Compound, Space group, System, Method, Remark, Result
VTa₉O₂₅, "I4̄, tetragonal", Ta self-interstitial (Taᵢ), r2SCAN with HSE06 band edges, further charges may be stable, unpaired electrons (charge +5) 0.00; unpaired electrons (charge +4) 1
RbSb₂, "C2/m, monoclinic", "(201̄) surface plane, Sb-terminated, with Sb and Rb beneath, from the bulk band edges", HSE06 hybrid DFT, -, electron affinity 3.88 eV
ZnO0.978Te0.022, F-43m, random alloy, r2SCAN meta-GGA, -, mean nearest neighbour distances (Zn–O) 1.98 Å; mean nearest neighbour distances (Zn–Te) 2.48 Å
Mg2SiO4, P-3m1, Mg on Si's site, r2SCAN with HSE06 band edges, further charges may be stable, zero phonon line (electron capture at charge -1) 3.52 eV; relaxation energy (electron capture at charge -1) 1.29 eV; mean phonon energy (electron capture at charge -1) 63 meV; lower bound on the Huang Rhys factor (electron capture at charge -1) 20.5; classical barrier to nonradiative capture (electron capture at charge -1) 0.98 eV; emission peak if radiative (electron capture at charge -1) 2.24 eV
Sc₂MgSe₄ spinel, -, "Mg antisite on the Sc site (Mg_Sc), at the chemical potential limit most favorable to the defect", r2SCAN with HSE06 band edges, further charges may be stable, formation energy with Fermi level at valence band top (charge 0) 1.11 eV; formation energy with Fermi level at valence band top (charge -1) 1.28 eV
ordered In₀.₁₂₅Al₀.₈₇₅N, "Cm, monoclinic", "(001) surface plane, InAlN₂-terminated, with Al₂N₂ beneath, from the bulk band edges", HSE06 hybrid DFT, -, electron affinity 1.39 eV
SnF4, I41/amd, "(101) surface, ending in F over F and 2 F", r2SCAN meta-GGA, -, surface energy 0.18 J/m²
half-Heusler NiTbSb, "F4̄3m, cubic", "(100) surface plane, terminated by a half-occupied layer of Ni, with TbSb beneath", r2SCAN meta-GGA, -, surface energy 1.30 J/m²
GaCd₂AgTe₄, "I4̄2m, tetragonal", "(101) surface plane, terminated by a half-occupied layer of Ag, with Te beneath, from the bulk band edges", r2SCAN+rVV10, -, electron affinity 4.28 eV
Pt₂MnTe₆, "C2/m, monoclinic", -, r2SCAN+rVV10, -, calculated layer band gap 0.13 eV; calculated layer least direct gap within one spin 0.39 eV; calculated layer band gap with spin-orbit coupling 0.00 eV
ScSe0.733As0.267, Fm-3m, random alloy, r2SCAN meta-GGA, -, mixing energy -38.0 meV/atom; interaction parameter -0.389 eV per shared site; density 4.99 g/cm³; volume above Vegard's law 0.2 %
CoNdSi₃, "I4mm, tetragonal", "(001) surface plane, Nd-terminated, with Si beneath and, on the other side, Co-terminated, with 2 Si beneath", r2SCAN meta-GGA, -, mean surface energy 1.81 J/m²; mean tensile surface stress averaged over directions 0.5 N/m
GeSiS3, P21/c, "Si on Ge's site, in the growth that favours it most", r2SCAN+rVV10 with HSE06 band edges, further charges may be stable, formation energy with Fermi level in mid gap 1.58 eV
Ga₀.₈₆₇Au₀.₁₃₃Sb, "F4̄3m, cubic", disordered solid solution, r2SCAN+rVV10, "Its Au was calculated without spin, though such an ion may have a moment. In our three tests the state with spin was the lower, so these values may be a wrong state's", mixing energy 17.9 meV/atom; interaction parameter 0.310 eV per shared site; density 6.08 g/cm³; volume above Vegard's law 0.0 %
SnAu₂Cs₂S₄, "Fddd, orthorhombic", "(001) surface plane, CsAu-terminated, with 2 S beneath", r2SCAN+rVV10, -, tensile surface stress averaged over directions 0.2 N/m
In₅RbS₈, "C2/m, monoclinic", "S antisite on the In site (S_In), Wyckoff site 4i, x = 0.21, y = 0, z = 0.84", r2SCAN with HSE06 band edges, further charges may be stable, emission width at 300 K (hole capture at charge -1) 0.43 eV
CaBa₂C₆O₆N₆, "R3̄, rhombohedral", Ba antisite on the Ca site (Ba_Ca), r2SCAN with HSE06 band edges, -, zero phonon line (electron capture at charge +1) 5.11 eV; relaxation energy (electron capture at charge +1) 1.21 eV; mean phonon energy (electron capture at charge +1) 107 meV; classical barrier to nonradiative capture (electron capture at charge +1) 3.15 eV; emission peak if radiative (electron capture at charge +1) 3.90 eV; emission width at 300 K (electron capture at charge +1) 0.86 eV
Ba₂CaB₂O₆, "C2/m, monoclinic", Ca antisite on the Ba site (Ca_Ba), r2SCAN with HSE06 band edges, -, transition level above valence band (+1/0) 0.95 eV; transition level below conduction band (+1/0) 4.94 eV; transition level above valence band (0/-2) 5.38 eV; transition level below conduction band (0/-2) 0.52 eV
Cu2BeSnSe4, I-4, Al on Sn's site, r2SCAN with HSE06 band edges, -, transition level above valence band (0/-1) 0.06 eV; transition level below conduction band (0/-1) 1.14 eV
Ta₂Ge, "Pnma, orthorhombic", Si as a dilute alloying solute, r2SCAN meta-GGA, it replaces Ge, heat of solution at saturation 0.15 eV; change of volume -1.9 Å³ per solute atom
UPbO₄, "Pbcm, orthorhombic", U antisite on the Pb site (U_Pb), HSE06 hybrid DFT, further charges may be stable, transition level above valence band (+4/+3) 0.50 eV; transition level below conduction band (+4/+3) 2.64 eV; transition level above valence band (+3/+2) 1.49 eV; transition level below conduction band (+3/+2) 1.65 eV; transition level above valence band (+2/-1) 1.80 eV; transition level below conduction band (+2/-1) 1.33 eV
Ruddlesden-Popper Ti₂Ca₃O₇, -, Ca antisite on the Ti site (Ca_Ti), r2SCAN with HSE06 band edges, -, unpaired electrons (charge -1) 1; unpaired electrons (charge -2) 0.00
La2N2Se, C2/c, "(31-1) surface, ending in N over La, from the bulk band edges", r2SCAN meta-GGA, -, electron affinity 2.05 eV
CuLiO, "I4/mmm, tetragonal", interstitial H (Hᵢ), r2SCAN with HSE06 band edges, -, transition level above valence band (+1/0) 0.63 eV; transition level below conduction band (+1/0) 1.67 eV; transition level above valence band (0/-1) 1.61 eV; transition level below conduction band (0/-1) 0.69 eV